First-principles data

Formula & Space group & Method & Result \\
\hline
PrGaSb2 & C2221 & PBEsol, Reuss's bound at 300 K & Reuss bulk modulus at 300 K by PBEsol 62.7 GPa \\
PaRuSn & P-62m & r2SCAN meta-GGA & volume 20.9 Å³ per atom \\
RbCl & Pm-3m & the static χ⁽²⁾, static, by perturbation theory & static d for like polarisations in the best direction 0.00 pm/V; powder's static d 0.00 pm/V \\
Ca4HF7 & Pm & r2SCAN meta-GGA & density 3.30 g/cm³; energy above competing phases 37 meV/atom; cohesive energy 5.16 eV/atom \\